DFT results

crystal; system; method; remark; net Bader charge of the adsorbed molecule [e]
wurtzite CoO(0001) with 5.7 bridging OH per nm² (a model of cobalt's native oxide); "tetrakis(dimethylamido)hafnium adsorbed on a full inhibitor layer of acetylacetone (enol) (bound by Hacac + OH* → C5H7O2* + H2O; 2.8 per nm²), less one molecule per cell,, 1.40 nm² cell"; r2SCAN+rVV10; it binds more strongly between the inhibitors; 0.01